Computed values

Formula  Space group  Case  Functional  Calculated band gap [eV]  lab value
Al<sub>2</sub>InN<sub>4</sub>Y  P-42m, #111  -  HSE06@PBE  2.38  -
orthorhombic caesium lead chloride  Pnma, #62  in the unit cell of CsPbBr<sub>3</sub>  PW91  3.20  -
t-zirconium(IV) oxide  -  -  HSE06@PBE  6.11  band gap = 5.8 eV (tetragonal)
layered hexagonal aluminium nitride  -  initial symmetry P63/mmc  PBE0@PBE  5.34  AlN (hexagonal): band gap = 6.2 eV (300 K, direct)
HfSiC2  P3m1  -2% uniaxial strain along [0001]  HSE06@PBE  2.18  -
LuCu6Al6  Immm  +1.6% biaxial strain in the (001) plane  DFT (PBE)  0.00  -
Cl<sub>3</sub>PY<sub>2</sub>  P4/mmm, #123  under biaxial strain of +1.5% in the (100) plane  DFT (PBEsol)  0.00  -
AlInO<sub>3</sub>  R-3c, #167  -  GW (G₀W₀@PBE)  3.65  -